OsSbTe (space group P21/c), elements: metals; r2SCAN; energy cost of the most favourable interchange of two atoms of different species: 0.08 eV
ScAsS (space group Pnma), elements: metals; r2SCAN; energy cost of the most favourable interchange of two atoms of different species: 3.13 eV
ErZnGe (space group P63/mmc); r2SCAN; energy cost of the most favourable interchange of two atoms of different species: 1.19 eV
ilmenite-type MgSnO3 (space group R-3); r2SCAN; energy cost of the most favourable interchange of two atoms of different species: 0.72 eV
ordered Mg0.5Hg0.5Te (space group I-42d), elements: metals; r2SCAN; energy cost of the most favourable interchange of two atoms of different species: -0.03 eV
MgSnN2 (space group Pna21), elements: metals; r2SCAN; energy cost of the most favourable interchange of two atoms of different species: 1.30 eV
Zr5Ge3 (space group P63/mcm); r2SCAN (remark: another defect is cheaper); energy cost of the most favourable interchange of two atoms of different species: 4.82 eV
FeCo4Ni4 (space group I4/mmm); r2SCAN; energy cost of the most favourable interchange of two atoms of different species: -0.08 eV